Computed values

Ag8Sn2Sb (space group C2/m); DFT (PBEsol); density of states N(E) averaged over approximately EF ± 0.4 eV 0.283 states/eV per atom
Nb₈Ru₃Zn (space group P4/mmm, #123); DFT (PBEsol); density of states N(E) averaged over approximately EF ± 0.4 eV 0.832 states/eV per atom; GH 55.99 GPa; Young's modulus (Voigt–Reuss–Hill average) 154.5 GPa; elastic tensor component C11 275.7 GPa; elastic tensor component C12 229.6 GPa; elastic tensor component C13 153.3 GPa